When Tc on Al's site in wurtzite AlN (P63mc) (charge -1, spin 5/2, about C3v symmetry, nucleus: Tc with 4 N at 2.14 to 2.15 Å, part of the defect and with the most spin) is calculated with HSE06 (remark: transition-metal guests' couplings missed their lab check; the orbital term is left out, and may be large), the principal ⁹⁹Tc hyperfine value (smallest in size) is -250 MHz, the principal ⁹⁹Tc hyperfine value (middle in size) is -251 MHz, the principal ⁹⁹Tc hyperfine value (largest in size) is -251 MHz and the core-polarization part of the isotropic ⁹⁹Tc hyperfine coupling is -62.6 MHz.